Computed values

the reactant complex of the gas-phase insertion NiCl2 + SiHCl → Ni(SiHCl2)Cl, triplet
functional: ωB97X-D3(BJ)
Ni-Cl internuclear distance for the bond broken in going from reactants to products: 2.25 Å
Mayer bond order of the reaction's scissile Ni–Cl bond: 0.63
d(Ni–Si) for the bond formed by the reaction: 3.13 Å
nickel-silicon bond order from Mayer analysis for the bond that the reaction forms: 0.05
d(Si–Cl) for the bond formed by the reaction: 2.31 Å
silicon-chlorine bond order from Mayer analysis for the bond that the reaction forms: 0.65

insertion reaction NiCl2 + SiCl2 → Ni(SiCl3)Cl in the gas phase
functional: ωB97X-D3(BJ)
first reactant's reacting Ni–Cl bond length: 2.07 Å
Ni–Cl Mayer bond order in the first reactant (reacting bond): 1.15
atomic charge of Ni in the first reactant from Hirshfeld population analysis: 0.41 e

encounter complex for gas-phase conversion of NiCl2 and AlH(CH3)2 into NiHCl and Al(CH3)2Cl by ligand exchange, triplet
functional: ωB97X-D3(BJ)
Ni-Cl internuclear distance for the bond broken in going from reactants to products: 2.24 Å
Mayer bond order of the reaction's scissile Ni–Cl bond: 0.64
Al-H internuclear distance for the bond broken in going from reactants to products: 1.58 Å
Mayer bond order of the reaction's scissile Al–H bond: 0.95
d(Ni–H) for the bond formed by the reaction: 3.44 Å
nickel-hydrogen bond order from Mayer analysis for the bond that the reaction forms: 0.00